DFT results

We ran DFT-PBEsol on randomly placed Co atoms on Cu sites in Cu (space group Fm-3m) (12.0 per 100 lattice sites, begun with parallel moments) (remark: from only two cells) and found that its mean absolute local magnetic moment is 0.16 Bohr magnetons and its largest absolute magnetic moment on any atom is 1.53 Bohr magnetons. We ran r2SCAN on PBEsol geometries on amorphous Ni72Al18O10 (a-Ni72Al18O10) (melt-and-quench model, FM starting guess for the moments) (remark: its elements have begun to separate, so it may depend on the cell's size; this functional tends to overestimate metals' moments; a learned potential made the glass) and found that its mean local moment magnitude is 0.36 Bohr magnetons and its maximum absolute atomic magnetic moment is 0.96 Bohr magnetons. When a random distribution of interstitial carbon in CoSi (cobalt silicide) (space group P2_13) (c = 12.0/100 per lattice site, FM starting guess) is calculated with r2SCAN on PBEsol geometries (remark: the interstitials may not be on their most stable site; the lattice partly rebuilt itself on relaxing; a cell changed shape, which a film might not allow; not fully relaxed; this functional tends to overestimate metals' moments), the mean absolute local magnetic moment is 0.06 Bohr magnetons and the largest absolute magnetic moment on any atom is 0.90 Bohr magnetons. We ran DFT-PBEsol on amorphous Co65Ta35 (a-Co65Ta35) (melt-and-quench model, FM starting guess for the moments) (remark: from only two cells; a learned potential made the glass) and found that its mean local moment magnitude is 0.10 Bohr magnetons and its maximum absolute atomic magnetic moment is 0.95 Bohr magnetons. We ran LDA on PBEsol geometries on a random distribution of Ni on the Si sublattice of Ni3Si (nickel silicide) (space group Pm-3m) (23% Si-site defects, equivalent to 5.8 in every 100 lattice sites, spins initialized ferromagnetically) and found that its mean absolute local magnetic moment is 0.08 Bohr magnetons and its largest absolute magnetic moment on any atom is 0.35 Bohr magnetons. We ran LDA on PBEsol geometries on amorphous Ni60Al15N25 (a-Ni60Al15N25) (melt-and-quench model, FM starting guess for the moments) (remark: some light atoms bonded to each other; a learned potential made the glass) and found that its mean local moment magnitude is 0.00 Bohr magnetons and its maximum absolute atomic magnetic moment is 0.00 Bohr magnetons. We ran LDA on PBEsol geometries on amorphous Ni45Al30N25 (melt-quenched, begun with parallel moments) (remark: its elements have begun to separate, so it may depend on the cell's size; a learned potential made the glass) and found that its mean local moment magnitude is 0.00 Bohr magnetons and its maximum absolute atomic magnetic moment is 0.23 Bohr magnetons.